Within PBEsol (partly with r2SCAN force constants) + T-matrix and Boltzmann transport, an As-for-Al substitution (AsAl) in zinc-blende aluminum phosphide in F-43m (defect charge +2, concentration 1e20 cm⁻³, carrier-phonon scattering not included) (remark: the same calculation in r2SCAN missed its lab check on dopants that give free carriers) is found to have a mean inverse phonon lifetime at 1 THz from the defect mass difference alone of 0.15 ns⁻¹, a mean inverse phonon lifetime at 1.5 THz from the defect mass difference alone of 1.1 ns⁻¹, a mean inverse phonon lifetime at 2 THz from the defect mass difference alone of 5.9 ns⁻¹, a mean inverse phonon lifetime at 3 THz from the defect mass difference alone of 96 ns⁻¹, a mean inverse phonon lifetime at 4 THz from the defect mass difference alone of 45 ns⁻¹ and a mean inverse phonon lifetime at 6 THz from the defect mass difference alone of 29 ns⁻¹.